GGA-PBEsol run on orthorhombic Ta₂O₅ (space group No. 65), V_O (q = 0) defect (site 1 of 3), 28-atom supercell finished: average displacement of first-nearest-neighbor atoms away from the defect site = 0.056 Å, largest displacement magnitude among host-lattice atoms = 0.221 Å
GGA-PBE run on tetragonal LuSiGeNbO₈ (space group No. 119) finished: ΔH_f = -2.57 eV per atom
r²SCAN run on CuAu-ordered AgInSe₂ finished: B_0 = 52 GPa [expt.: AgInSe2 (chalcopyrite, I-42d): bulk modulus 42 GPa]
MACE-MPA-0 (machine-learned potential) run on monoclinic Pb₃ZrHf₂O₉ (space group No. 8) finished: mean atomic volume = 14.9 A^3/atom
LDA run on nevskite (BiSe), V_Bi (q = 0) defect (site 3 of 3), supercell size: 36 atoms, chemical potential limit: Bi-rich (remark: doubtful: it includes the strain energy of another functional's geometry) finished: formation energy E_f = 2.45 eV
GGA-PBE run on monoclinic Cd₂Hg₃Se₂Te₃ (space group No. 8) finished: calculated energy gap between occupied and unoccupied states = 0.000 eV
r²SCAN run on orthorhombic CdHgTe₂ (1 1 0) surface (space group No. 26), slab thickness = 8.0 Å finished: average nearest-neighbor distance = 2.770 Å, slab thickness between the outermost nuclei = 5.897 Å, minimum distance between any two atoms = 2.720 Å
r2SCAN+SOC run on alpha-ThSi2-type LaSi₂ (space group No. 141), Ga_Si defect, 1/20 substitution finished: electronic density of states near the Fermi level (within about 0.4 eV) = 0.427 states/eV per atom
r²SCAN run on rhombohedral YIn₂AlO₆ (space group No. 146), In_Y (q = 0) defect, 40-atom supercell finished: calculated widest DOS gap near the Fermi level E_F = 2.958 eV, calculated energy gap between occupied and unoccupied states = 2.958 eV
GGA-PBEsol run on hcp In (0001) surface, slab thickness = 7.9 Å (remark: doubtful) finished: WF = 4.07 eV [expt.: In (tetragonal, In type, I4/mmm): work function 4.08 eV]
r²SCAN run on tetragonal Ba₃Hf₂SnO₉ (space group No. 123), Sr_Ba defect (site 2 of 2), 1/6 substitution finished: calculated widest DOS gap near the Fermi level E_F = 3.457 eV, calculated energy gap between occupied and unoccupied states = 3.457 eV
GGA-PBE run on monoclinic WP₂ (1 0 0) surface, slab thickness = 3.7 Å finished: WF = 4.82 eV
SevenNet-l3i5 (machine-learned potential) run on Ca4CTeI2 (space group C2/m) finished: mean atomic volume = 30.4 A^3/atom
rev-vdW-DF2 run on rhombohedral Ca₂SeTe (112̄0) surface (space group No. 160), slab thickness = 9.5 Å finished: electron affinity = 3.09 eV
GGA-PBEsol run on CoAg2Cu (space group Ama2), (100) surface, 8.6 Å film finished: net spin moment = 0.41 Bohr magnetons per atom
optB88-vdW run on C15 ZrV2 (space group Fd-3m) finished: electronic density of states near the Fermi level (within about 0.4 eV) = 1.644 states/eV per atom
GGA-PBEsol run on orthorhombic Li₂TiO₃ (0 1 0) surface (space group No. 71), slab thickness = 3.9 Å finished: average nearest-neighbor distance = 1.947 Å, slab thickness between the outermost nuclei = 2.118 Å, minimum distance between any two atoms = 1.750 Å
PBE+D3(BJ) run on trigonal WMo₃S₆Se₂ (space group No. 156), P_Se defect (next to 3 Mo), dopant: P, 16.7% (remark: doubtful) finished: net μ_spin per cell = 0.314 μ_B, maximum atom-resolved spin moment = 0.051 μ_B
GGA-PBE run on Ni, (110)-oriented slab, thickness: approx. 9 Å finished: net spin moment = 0.67 Bohr magnetons per atom
GGA-PBEsol run on cubic AgSe (space group No. 216), Li_Ag defect, 1/16 substitution finished: electronic density of states near the Fermi level (within about 0.4 eV) = 0.845 states/eV per atom
vdW-DF run on HfTa2NbC4 (space group C2/m) finished: electronic density of states near the Fermi level (within about 0.4 eV) = 0.310 states/eV per atom
r2SCAN+rVV10 run on Ba3Sc2O6 (space group I4/mmm), (101) surface, 4.0 Å film finished: calculated E_g^dir = 3.353 eV
vdW-DF-cx run on Ga2Al2AsSb3 (space group Cm) finished: ΔH_f = -0.20 eV per atom
HSEsol run on WMoS4 (space group Pmmn), sheet, 1 layer finished: E_vac − E_VBM = 6.27 eV
GGA-PBE run on InGaAlP3 (space group P3m1), (11-20) surface, 8.0 Å film finished: E_vac − E_VBM = 5.48 eV
PBE+U run on cubic Cu₄OS (1 1 0) surface (space group No. 215), slab thickness = 9.6 Å finished: E_vac − E_VBM = 5.55 eV
PET-OMat-S (machine-learned potential) run on monoclinic RuNi₇Si₄ (space group No. 12) finished: mean atomic volume = 11.3 A^3/atom
GGA-PBEsol run on monoclinic HfSnGe₄Si₂O₁₆ (space group No. 12) finished: average nearest-neighbor distance around Sn (CN = 6) = 2.043 Å, average nearest-neighbor distance around Hf (CN = 6) = 2.035 Å
LDA run on trigonal ZrSnS₃Se (space group No. 156) finished: calculated widest DOS gap near the Fermi level E_F = 0.292 eV, calculated energy gap between occupied and unoccupied states = 0.292 eV
GGA-PBEsol run on rhombohedral HgMgSeTe (space group No. 160) (remark: doubtful: it includes the strain energy of another functional's geometry) finished: ΔH_f = -0.58 eV per atom
LDA run on tetragonal KNa₂AsO₄ (space group No. 121) (remark: doubtful: it includes the strain energy of another functional's geometry) finished: ΔH_f = -1.92 eV per atom
rVV10 run on monoclinic WMoO₆ (space group No. 6) finished: mean atomic volume = 12.9 A^3/atom